formula; space group; system; method; result
GaV₄SiN₂; #187; -; HSE06; calculated VBM–CBM gap 0.00 eV
Ga₄AlSr; #191; at the lattice parameters of SrMgGa₄; r2SCAN; "mean nearest-neighbour (NN) spacing 2.751 Å; mean distance d_avg of the 12 nearest atoms from the Al site 2.924 Å"